Q: What does r2SCAN on HSE06 geometries give for a complex of H at an interstitial site and Mg at the Ga position (Hᵢ–Mg_Ga) in ZB gallium(III) arsenide (charge -1, spin 1/2, about Cs symmetry, nucleus: As with 4 Ga at 2.44 to 2.46 Å, 5.73 Å from the atom with the most spin) (remark: this charge is never the stable one; not fully relaxed; the isotropic part lacks core polarization; in a test radical the isotropic part was over 25% off the all-electron value)?
A: The ⁷⁵As isotropic hfcc is 216 MHz and the ⁷⁵As anisotropic HFCC (A∥ − A_iso)/2 is 16.3 MHz.